DFT results

Calculations on the reaction [C8H17O3P]H* + Ru(EtCp)2 → [C8H17O3P]Ru(EtCp)* + EtCpH (Ru(EtCp)2 = bis(ethylcyclopentadienyl)ruthenium) at a full inhibitor layer of octylphosphonic acid (bound by OctPO3H2 + NH2* → PC8H18O3* + NH3; 4.3 per nm²), less one molecule per cell, on amorphous Si3N4 film surface with NH2 and NH site densities of 4.3 and 4.3 nm⁻², respectively (surface cell area 1.16 nm², p = 10 Pa) with transition-state theory on ωB97M-V//r2SCAN+rVV10 (remark: not checked against measurements; from a constrained structure, not a true saddle; its edge-sharing tetrahedra may be unusually reactive; one patch of a glass that a learned potential made; the reference layer relaxed to a lower form; the slab has a lower form; with estimated vibrations) yield a Arrhenius activation energy of the reaction from the adsorbed state (250 °C) of 1.78 eV, a log10 of the rate constant of the reaction from the adsorbed state in s⁻¹ (250 °C) of -4.2, a log10 of the reverse rate constant in s⁻¹ (250 °C) of 10.5 and a log10 of the forward rate per site in s⁻¹, ignoring the reverse reaction (250 °C) of -12.4. With transition-state theory on rev-vdW-DF2//r2SCAN+rVV10, we obtain for the reaction O-H* + Ru(EtCp)2 → O-Ru(EtCp)* + EtCpH (Ru(EtCp)2 = bis(ethylcyclopentadienyl)ruthenium) on rutile SnO2(110) bearing 4.7 on-top (terminal) OH and 4.7 bridging OH per square nanometre (surface cell area 1.29 nm², p = 10 Pa) (remark: this method missed its lab check on sticking probabilities; an electron probably moves on adsorption; sensitive to the slab's thickness) a Arrhenius activation energy of the reaction from the adsorbed state (250 °C) of 1.95 eV and a log10 of the rate constant of the reaction from the adsorbed state in s⁻¹ (250 °C) of -5.3. Calculations on the reaction O-H* + Hf(NMe2)4 → O-Hf(NMe2)3* + HNMe2 (Hf(NMe2)4 = tetrakis(dimethylamido)hafnium) at a full inhibitor layer of FC6H4NH2 (bound by FC6H4NH2 + OH* → C6H5NF* + H2O; 3.3 per nm²), less one molecule per cell, on amorphous HfO2 with 6.7 OH per nm² (1.19 nm² cell, gas at 10 Pa) with transition-state theory on rev-vdW-DF2//r2SCAN+rVV10 (remark: not checked against measurements; one patch of a glass that a learned potential made; with estimated vibrations) yield a Arrhenius activation energy of the reaction from the adsorbed state (250 °C) of 0.62 eV, a log10 of the rate constant of the reaction from the adsorbed state in s⁻¹ (250 °C) of 3.2, a log10 of the reverse rate constant in s⁻¹ (250 °C) of 7.2 and a log10 of the reaction probability per collision (250 °C) of -8.2. Calculations on the reaction [C4H9S]* + Mo(CO)6 → [C4H9S]Mo(CO)5* + CO at a full inhibitor layer of butanethiol (bound by BuSH → C4H9S* + ½ H2; 5.6 per nm²) on bare TiN(100) (1.78 nm² cell, gas at 10 Pa) with transition-state theory on rev-vdW-DF2//r2SCAN+rVV10 (remark: not checked against measurements; from a constrained structure, not a true saddle; its electronic state is in doubt; the reference layer relaxed to a lower form; with estimated vibrations) yield a Arrhenius activation energy of the reaction from the adsorbed state (250 °C) of 5.36 eV and a log10 of the rate constant of the reaction from the adsorbed state in s⁻¹ (250 °C) of -41.0. Calculations on the reaction Hf(MeCp)2Me2 → C14H19Hf* + H* (by C-H scission; Hf(MeCp)2Me2 = dimethylbis(methylcyclopentadienyl)hafnium) at a full inhibitor layer of butanethiol (bound by BuSH → C4H9S* + ½ H2; 6.1 per nm²) on clean Cu(111) surface (surface cell area 1.48 nm², p = 10 Pa) with transition-state theory on rev-vdW-DF2//r2SCAN+rVV10 (remark: not checked against measurements; a surface atom is drawn up, over an unknown barrier; from a constrained structure, not a true saddle; with estimated vibrations) yield a Arrhenius activation energy of the reaction from the adsorbed state (250 °C) of 3.89 eV, a log10 of the rate constant of the reaction from the adsorbed state in s⁻¹ (250 °C) of -23.3 and a log10 of the reaction probability per collision (250 °C) of -38.5. Calculations on the reaction O-H* + RuCpEt(CO)2 → O-RuEt(CO)2* + CpH (RuCpEt(CO)2 = dicarbonyl(cyclopentadienyl)(ethyl)ruthenium) at a full inhibitor layer of bis(dimethylamino)dimethylsilane (bound by SiMe2(NMe2)2 + H* → SiC4H12N* + C2H7N; 2.1 per nm²) on a-SiO2 with a surface OH coverage of 4.1 per nm² (surface cell area 1.45 nm², p = 10 Pa) with transition-state theory on optB88-vdW//r2SCAN+rVV10 (remark: not checked against measurements; an unconfirmed saddle; one patch of a glass that a learned potential made; the slab has a lower form; with estimated vibrations) yield a Arrhenius activation energy of the reaction from the adsorbed state (250 °C) of 2.22 eV, a log10 of the rate constant of the reaction from the adsorbed state in s⁻¹ (250 °C) of -9.5, a log10 of the reverse rate constant in s⁻¹ (250 °C) of 12.3 and a log10 of the reaction probability per collision (250 °C) of -18.7. With transition-state theory on rev-vdW-DF2//r2SCAN+rVV10, we obtain for the reaction C6H9* + H2 → hexyne + H* at a full inhibitor layer of 3-hexyne (bound by hexyne → C6H9* + ½ H2; 3.0 per nm²) on bare Pt(111) (1.67 nm² cell, gas at 10 Pa) (remark: r2SCAN+rVV10 missed its lab check on layers' densities and losses) a Arrhenius activation energy of the reaction from the adsorbed state (250 °C) of 0.68 eV, a log10 of the rate constant of the reaction from the adsorbed state in s⁻¹ (250 °C) of 3.9, a log10 of the reverse rate constant in s⁻¹ (250 °C) of 1.1, a Arrhenius activation energy of desorption of the gaseous product (250 °C) of 1.95 eV, a log10 of the rate constant of desorption of the gaseous product in s⁻¹ (250 °C) of 1.6 and a log10 of the reaction probability per collision (250 °C) of -8.5. With transition-state theory on rev-vdW-DF2//r2SCAN+rVV10, we obtain for the reaction MoOF3* + H2 → MoHOF2* + HF on hydroxylated monoclinic ZrO2(-111) (4.5 bridging OH per nm²) bearing the product of O-H* + MoOF4 → O-MoOF3* + HF (surface cell area 1.33 nm², p = 10 Pa) (remark: not checked against measurements; includes a rearrangement of the surface; the saddle may be that of another motion) a Arrhenius activation energy of the reaction from the adsorbed state (250 °C) of 1.26 eV and a log10 of the rate constant of the reaction from the adsorbed state in s⁻¹ (250 °C) of 0.2. Calculations on the reaction Ge-H* + PH2(tBu) → Ge-PH(tBu)* + H2 (PH2(tBu) = (tert-butyl)phosphine) on Ge(100)-(2×1), with one H on each dimer atom (1.28 nm² cell, gas at 10 Pa) with transition-state theory on rev-vdW-DF2//r2SCAN+rVV10 (remark: this method missed its lab check on sticking probabilities; with estimated vibrations) yield a Arrhenius activation energy of the reaction from the adsorbed state (250 °C) of 1.64 eV, a log10 of the rate constant of the reaction from the adsorbed state in s⁻¹ (250 °C) of -3.9, a log10 of the reverse rate constant in s⁻¹ (250 °C) of -5.4 and a log10 of the reaction probability per collision (250 °C) of -18.0. With transition-state theory on optB88-vdW//r2SCAN+rVV10, we obtain for the reaction MoO2Cl2 → MoO2Cl* + Cl* at a full inhibitor layer of (dimethylamino)trimethylsilane (bound by SiMe3(NMe2) → SiC5H14N* + ½ H2; 2.0 per nm²) on bare Rh(111) (0.99 nm² cell, gas at 10 Pa) (remark: not checked against measurements; its electronic state is in doubt; r2SCAN+rVV10's magnetism here may be an artefact; with estimated vibrations) a Arrhenius activation energy of the reaction from the adsorbed state (400 °C) of 1.01 eV, a log10 of the rate constant of the reaction from the adsorbed state in s⁻¹ (400 °C) of 5.7, a log10 of the reverse rate constant in s⁻¹ (400 °C) of 1.8 and a log10 of the forward rate per site in s⁻¹, ignoring the reverse reaction (400 °C) of 4.0. Calculations on the reaction Ir(MeCp)(chd) → C12H14Ir* + H* (by C-H scission; Ir(MeCp)(chd) = (1,3-cyclohexadiene)(methylcyclopentadienyl)iridium) on clean Ru(0001) surface (surface cell area 1.01 nm², p = 10 Pa) with transition-state theory on rev-vdW-DF2//r2SCAN+rVV10 (remark: this method missed its lab check on sticking probabilities; a higher saddle may lie on the way; crowded by its periodic images; the adsorbed molecule has a nearly broken bond; with estimated vibrations) yield a Arrhenius activation energy of the reaction from the adsorbed state (250 °C) of 1.02 eV and a log10 of the rate constant of the reaction from the adsorbed state in s⁻¹ (250 °C) of 4.5. With transition-state theory on optB88-vdW//r2SCAN+rVV10, we obtain for the reaction Mo(NtBu)2(NMe2)* + H2 → MoH(NtBu)2* + HNMe2 on amorphous WO3 with 4.1 OH per nm² (a model of tungsten's native oxide), carrying the product of O-H* + Mo(NtBu)2(NMe2)2 → O-Mo(NtBu)2(NMe2)* + HNMe2 (surface cell area 1.46 nm², p = 10 Pa) (remark: not checked against measurements; one patch of a glass that a learned potential made; the precursor's own reaction is doubtful) a Arrhenius activation energy of the reaction from the adsorbed state (250 °C) of 1.40 eV, a log10 of the rate constant of the reaction from the adsorbed state in s⁻¹ (250 °C) of -2.6, a log10 of the reverse rate constant in s⁻¹ (250 °C) of 1.9, a Arrhenius activation energy of desorption of the gaseous product (250 °C) of 0.68 eV, a log10 of the rate constant of desorption of the gaseous product in s⁻¹ (250 °C) of 11.0 and a log10 of the reaction probability per collision (250 °C) of -15.4. Calculations on the reaction Hf(OiPr)4 → C12H27HfO4* + H* (by C-H scission; Hf(OiPr)4 = tetraisopropoxohafnium) on clean Co(0001) surface (surface cell area 1.47 nm², p = 10 Pa) with transition-state theory on rev-vdW-DF2//r2SCAN+rVV10 (remark: this method missed its lab check on sticking probabilities; with estimated vibrations) yield a Arrhenius activation energy of the reaction from the adsorbed state (250 °C) of 0.72 eV, a log10 of the rate constant of the reaction from the adsorbed state in s⁻¹ (250 °C) of 6.3, a log10 of the reverse rate constant in s⁻¹ (250 °C) of 8.1 and a log10 of the reaction probability per collision (250 °C) of 0.0. Calculations on the reaction C6H11* + H2 → C6H12 + H* at a full inhibitor layer of 3-hexyne (bound by hexyne + H* → C6H11*; 2.7 per nm²) on amorphous MoO3 with 4.1 OH per nm² (a model of molybdenum's native oxide) (1.46 nm² cell, gas at 10 Pa) with transition-state theory on HSE06-D3(BJ)//r2SCAN+rVV10 (remark: r2SCAN+rVV10 missed its lab check on layers' densities and losses; one patch of a glass that a learned potential made) yield a Arrhenius activation energy of the reaction from the adsorbed state (250 °C) of 1.73 eV, a log10 of the rate constant of the reaction from the adsorbed state in s⁻¹ (250 °C) of -4.4 and a log10 of the reaction probability per collision (250 °C) of -18.0. Calculations on the reaction [C4H9S]* + MoCl5 → Cl* + [C4H9S]MoCl4 at a full inhibitor layer of butanethiol (bound by BuSH → C4H9S* + ½ H2; 5.3 per nm²) on (2×1)-O/W(110) with 1/2 ML of O at 3-fold sites (surface cell area 1.70 nm², p = 10 Pa) with transition-state theory on optB88-vdW//r2SCAN+rVV10 (remark: not checked against measurements; a higher saddle may lie on the way; an inhibitor lifts off the surface, over an unknown barrier; each molecule is taken to wait as the bound ion; from a constrained structure, not a true saddle; the adsorbed precursor is ionized, so this holds only at about one per cell; with estimated vibrations) yield a Arrhenius activation energy of the reaction from the adsorbed state (400 °C) of 1.73 eV and a log10 of the rate constant of the reaction from the adsorbed state in s⁻¹ (400 °C) of -0.5. Calculations on the reaction Al(iBu)3 → C12H26Al* + H* (by C-H scission; Al(iBu)3 = triisobutylaluminium) at a full inhibitor layer of butanethiol (bound by BuSH → C4H9S* + ½ H2; 5.9 per nm²) on clean Mo(110) surface (surface cell area 1.54 nm², p = 10 Pa) with transition-state theory on r2SCAN+rVV10 (remark: not checked against measurements; from a constrained structure, not a true saddle; the inhibitors move aside, over an unknown barrier; with estimated vibrations) yield a Arrhenius activation energy of the reaction from the adsorbed state (250 °C) of 3.31 eV, a log10 of the prefactor of the reaction from the adsorbed state in s⁻¹ (250 °C) of 11.9, a log10 of the rate constant of the reaction from the adsorbed state in s⁻¹ (250 °C) of -20.0 and a log10 of the reaction probability per collision (250 °C) of -33.8. Calculations on the reaction Ru(EtCp)2 → C14H17Ru* + H* (by C-H scission; Ru(EtCp)2 = bis(ethylcyclopentadienyl)ruthenium) at a full inhibitor layer of (dimethylamino)trimethylsilane (bound by SiMe3(NMe2) → SiC4H12N* + CH3*; 1.1 per nm²) on bare WC(0001) with an outermost W layer (surface cell area 0.88 nm², p = 10 Pa) with transition-state theory on optB88-vdW//r2SCAN+rVV10 (remark: not checked against measurements; an unconfirmed saddle; crowded by its periodic images; with estimated vibrations) yield a Arrhenius activation energy of the reaction from the adsorbed state (250 °C) of 0.57 eV and a log10 of the rate constant of the reaction from the adsorbed state in s⁻¹ (250 °C) of 7.9. Calculations on the reaction Mo(CO)3(cht·H)* + H2 → MoH(CO)3(cht·H)* + H* (with that H on an atom that held the fragment) on product state of O-H* + Mo(cht)(CO)3 → O-Mo(CO)3(cht·H)* on amorphous TiO2 with 4.1 OH per nm² (surface cell area 1.46 nm², p = 10 Pa) with transition-state theory on HSE06-D3(BJ)//r2SCAN+rVV10 (remark: not checked against measurements; a higher saddle may lie on the way; one patch of a glass that a learned potential made; with estimated vibrations) yield a Arrhenius activation energy of the reaction from the adsorbed state (250 °C) of 0.96 eV, a log10 of the rate constant of the reaction from the adsorbed state in s⁻¹ (250 °C) of 8.0, a log10 of the reverse rate constant in s⁻¹ (250 °C) of 5.6 and a log10 of the forward rate per site in s⁻¹, ignoring the reverse reaction (250 °C) of -0.6. With transition-state theory on rev-vdW-DF2//r2SCAN+rVV10, we obtain for the reaction Hf(NMe2)4 → C8H23HfN4* + H* (by C-H scission; Hf(NMe2)4 = tetrakis(dimethylamido)hafnium) at a full inhibitor layer of butanal (bound by butanal → C4H7O* + H*; 3.8 per nm²), less one molecule per cell, on clean (001) surface of C54-type TiSi2 (surface cell area 1.57 nm², p = 10 Pa) (remark: not checked against measurements; the inhibitors move aside, over an unknown barrier; the slab has a lower form; with estimated vibrations) a Arrhenius activation energy of the reaction from the adsorbed state (250 °C) of 1.16 eV, a log10 of the rate constant of the reaction from the adsorbed state in s⁻¹ (250 °C) of -3.2 and a log10 of the reaction probability per collision (250 °C) of -13.8. Calculations on the reaction [C6H5N]H* + Hf(NMe2)4 → [C6H5N]Hf(NMe2)3* + HNMe2 (Hf(NMe2)4 = tetrakis(dimethylamido)hafnium) at a full inhibitor layer of aniline (bound by aniline + OH* → C6H6N* + H2O; 3.3 per nm²), less one molecule per cell, on hydroxylated hexagonal La2O3(0001), with 10.0 OH per nm² (1.20 nm² cell, gas at 10 Pa) with transition-state theory on r2SCAN+rVV10 (remark: not checked against measurements; the slab has a lower form; the surface has many forms, and lower ones may exist; with estimated vibrations) yield a Arrhenius activation energy of the reaction from the adsorbed state (250 °C) of 1.08 eV, a log10 of the prefactor of the reaction from the adsorbed state in s⁻¹ (250 °C) of 10.7, a log10 of the rate constant of the reaction from the adsorbed state in s⁻¹ (250 °C) of 0.2 and a log10 of the reaction probability per collision (250 °C) of -11.5. Calculations on the reaction HfCl4 → HfCl3* + Cl* at a full inhibitor layer of (dimethylamino)trimethylsilane (bound by SiMe3(NMe2) + H* → SiC3H9* + C2H7N; 2.8 per nm²), less one molecule per cell, on wurtzite CoO(0001) with 5.7 bridging OH per nm² (a model of cobalt's native oxide) (1.40 nm² cell, gas at 10 Pa) with transition-state theory on rev-vdW-DF2//r2SCAN+rVV10 (remark: not checked against measurements; this method nearly closes the oxide's gap; with estimated vibrations) yield a Arrhenius activation energy of the reaction from the adsorbed state (250 °C) of 0.27 eV, a log10 of the rate constant of the reaction from the adsorbed state in s⁻¹ (250 °C) of 10.5, a log10 of the reverse rate constant in s⁻¹ (250 °C) of 9.3 and a log10 of the forward rate per site in s⁻¹, ignoring the reverse reaction (250 °C) of 4.1. Calculations on the reaction O-H* + Ru(EtCp)2 → O-Ru(EtCp)* + EtCpH (Ru(EtCp)2 = bis(ethylcyclopentadienyl)ruthenium) at a full inhibitor layer of aniline (bound by aniline + OH* → C6H6N* + H2O; 4.9 per nm²), less one molecule per cell, on (0001) facet of wurtzite-type ZnO bearing 5.6 bridging hydroxyl (OH) groups per square nanometer (surface cell area 1.44 nm², p = 10 Pa) with transition-state theory on rev-vdW-DF2//r2SCAN+rVV10 (remark: not checked against measurements; from a constrained structure, not a true saddle; the polar slab has an unscreened field; with estimated vibrations) yield a Arrhenius activation energy of the reaction from the adsorbed state (250 °C) of 5.58 eV, a log10 of the rate constant of the reaction from the adsorbed state in s⁻¹ (250 °C) of -40.8 and a log10 of the reaction probability per collision (250 °C) of -54.4.